Calculated properties

1. Zr₃TiS₈ (P4̄3m): GGA-PBEsol formation energy -1.33 eV/atom
2. hcp Co (P63/mmc): WC (remark: without LO-TO splitting) highest-frequency Γ mode without LO–TO splitting 243 cm^-1
3. PbZrO₃ (Amm2), -2% uniaxial strain along [010]: GGA-PBE CBM effective mass 0.36 m_e
4. Hf₃ZrN₄ (C2/m), -2% biaxial strain in the (010) plane: GGA-PBE longest N bond length in the first coordination shell 2.304 Å, strain along the (010) plane normal 1.534 %